Calculated properties

[vdW-DF2] BuPO3H2 adsorbed on bare Co(0001), coverage 0.68 per nm², intact: minimum O-Co distance between adsorbate O and surface Co = 2.29 angstrom